Computed values

orthorhombic V5Ru6As [Immm, orthorhombic] by r2SCAN meta-GGA => elastic tensor component C11 387 GPa, elastic tensor component C12 189 GPa, elastic tensor component C13 180 GPa, elastic tensor component C22 336 GPa, elastic tensor component C23 221 GPa, elastic tensor component C33 384 GPa
Cr3Si-type trimolybdenum silicide by r2SCAN meta-GGA => elastic tensor component C11 498 GPa, elastic tensor component C12 149 GPa, elastic tensor component C44 121 GPa [expt.: C11 505 GPa (single crystal, nanoindentation), C44 130 GPa (single crystal, nanoindentation)]
hexagonal Hf3NiRhAuAl3 [P-6, hexagonal] by r2SCAN meta-GGA => elastic tensor component C11 259 GPa, elastic tensor component C12 93.5 GPa, elastic tensor component C13 127 GPa, elastic tensor component C33 216 GPa, elastic tensor component C44 109 GPa
rhombohedral Cu6Hg3Sb4S12 [R3, rhombohedral] by r2SCAN meta-GGA => elastic tensor component C11 97.9 GPa, elastic tensor component C12 43.6 GPa, elastic tensor component C13 36.1 GPa, elastic tensor component C33 99.8 GPa, elastic tensor component C44 20.9 GPa, elastic tensor component C14 -6.0 GPa
SrHf7O15 [P-1] by r2SCAN meta-GGA => elastic tensor component C24 1.8 GPa, elastic tensor component C25 -4.9 GPa, elastic tensor component C26 4.1 GPa, elastic tensor component C34 0.0 GPa, elastic tensor component C35 -10.2 GPa, elastic tensor component C36 5.6 GPa
monoclinic InSn3Bi [P21/m, monoclinic] by r²SCAN+rVV10 => elastic tensor component C46 -5.5 GPa
La4NiIr3 [Pmm2] by r2SCAN meta-GGA => elastic tensor component C44 33.6 GPa, elastic tensor component C55 19.0 GPa, elastic tensor component C66 18.5 GPa
Fe3Co2Pt4 [C2/m] by r2SCAN meta-GGA => elastic tensor component C46 13.9 GPa
orthorhombic Sr2RuO5 [Pnma, orthorhombic] by r2SCAN meta-GGA => elastic tensor component C11 156 GPa, elastic tensor component C12 53.6 GPa, elastic tensor component C13 67.3 GPa, elastic tensor component C22 184 GPa, elastic tensor component C23 65.5 GPa, elastic tensor component C33 187 GPa
monoclinic Ba8AuO2 [C2/m, monoclinic] by r²SCAN+rVV10 => elastic tensor component C46 -1.3 GPa
NASICON-type Na3Sc2(PO4)3 [Cc, monoclinic] by r2SCAN meta-GGA => elastic tensor component C46 -8.1 GPa
triclinic C17H21N [P-1, triclinic] by r²SCAN+rVV10 => elastic tensor component C11 16.9 GPa, elastic tensor component C12 9.3 GPa, elastic tensor component C13 6.0 GPa, elastic tensor component C22 18.5 GPa, elastic tensor component C23 4.5 GPa, elastic tensor component C33 26.0 GPa